Computed values

We ran harmonic transition-state theory on optB88-vdW//rev-vdW-DF2 on the reaction Mo(C6H6)2* → Mo(cyclo[CCHCHCHCHCH])(C6H6)* + H* on Mo(111) (remark: the same calculation in rev-vdW-DF2 missed its lab check on barriers) and found that its log10 of the forward rate coefficient in s⁻¹ at 200 °C is 8.7, its log10 of the forward rate coefficient in s⁻¹ at 300 °C is 9.6, its log10 of the forward rate coefficient in s⁻¹ at 400 °C is 10.2, its log10(k_rev/s⁻¹) at 300 °C, per site at unit coverages is -24.8 and its base-10 logarithm of the reactive sticking coefficient at 300 °C is 0.0.

We ran harmonic transition-state theory on r²SCAN+rVV10//rev-vdW-DF2 on the decomposition of adsorbed BHN(C(CH3)(NCH3))(CH3) to adsorbed N,N'-dimethylacetamidinate and adsorbed BH over Ru(10-15) (Me-amd: N,N'-dimethylacetamidinate) (remark: the same calculation in rev-vdW-DF2 missed its lab check on barriers; a bond is so stretched that an adsorbate may be little more than its pieces; the barrier may be far too high, as the path may not begin at the reactant's lowest pose) and found that its log10 of the forward rate coefficient in s⁻¹ at 200 °C is 5.5, its log10 of the forward rate coefficient in s⁻¹ at 300 °C is 6.8 and its log10 of the forward rate coefficient in s⁻¹ at 400 °C is 7.7.